Simulation summary

At the v2-sregTM level, Ti₂FeIr₂PdGa₂ (P4̄m2, #115) shows a density of states within about 0.4 eV of the Fermi level of 0.419 states/eV per atom.